When the orthorhombic Y$_6$Zn$_5$Al(010) surface (Cmmm) (d$_{slab}$ = 7.5 Å) is calculated with PBEsol, the density of states within about 0.2 eV of the Fermi energy is 0.808 states/eV per atom.

We ran HSE06 on the tetragonal La$_5$Ag$_3$(110) surface (P4/mmm) (d$_{slab}$ = 13.3 Å) and found that its density of states within about 0.2 eV of the Fermi energy is 0.835 states/eV per atom.

When the monoclinic Ti$_7$Mn$_2$(110) surface (C2/m) (d$_{slab}$ = 11.5 Å) is calculated with LDA, the density of states within about 0.2 eV of the Fermi energy is 1.150 states/eV per atom.

We ran PBEsol on a (100) slab of Ca$_3$Mg$_2$Zn$_2$ (around 11 Å in thickness, indices relative to the ordered structure's axes) and found that its density of states within about 0.2 eV of the Fermi energy is 0.864 states/eV per atom.

We ran WC on the orthorhombic CrZrTaC$_3$(010) surface (Imm2) (d$_{slab}$ = 4.5 Å) and found that its density of states within about 0.2 eV of the Fermi energy is 0.591 states/eV per atom, its spin polarisation near the Fermi level is 46.17 % and its maximum local spin moment is 2.247 Bohr magnetons.

When the orthorhombic ScGe$_3$(001) surface (Cmcm) (d$_{slab}$ = 7.6 Å) is calculated with PBEsol, the density of states within about 0.2 eV of the Fermi energy is 0.500 states/eV per atom.

We ran PBEsol on the tetragonal CaRh$_2$Al$_2$(100) surface (P4/mbm) (d$_{slab}$ = 11.1 Å) and found that its density of states within about 0.2 eV of the Fermi energy is 0.400 states/eV per atom.

We ran PBEsol on the tetragonal Ta$_4$FeRh(101) surface (P4/mcc) (d$_{slab}$ = 3.9 Å) and found that its density of states within about 0.2 eV of the Fermi energy is 1.113 states/eV per atom.

When the tetragonal UCuBi$_2$(100) surface (P4/nmm) (d$_{slab}$ = 4.5 Å) is calculated with r2SCAN+SOC (remark: not the ground state), the density of states within about 0.2 eV of the Fermi energy is 0.390 states/eV per atom, the maximum local spin moment is 2.660 Bohr magnetons and the magnitude of the largest atomic orbital magnetic moment is 1.314 Bohr magnetons.

We ran r2SCAN on a (110) film of Ti2VSn (about 12 Å thick (on the ordered crystal's own axes)) (remark: doubtful: the cells may be in different spin or electronic states, so their differences needn't come from the stated change) and found that its density of states within about 0.2 eV of the Fermi energy is 1.041 states/eV per atom.

When the monoclinic La$_2$PdZn(010) surface (P2$_1$/m) (d$_{slab}$ = 9.2 Å) is calculated with PBEsol, the density of states within about 0.2 eV of the Fermi energy is 0.876 states/eV per atom.

When the tetragonal V$_4$WRu(101) surface (P4/mmm) (d$_{slab}$ = 11.3 Å) is calculated with r2SCAN+SOC, the density of states within about 0.2 eV of the Fermi energy is 0.793 states/eV per atom.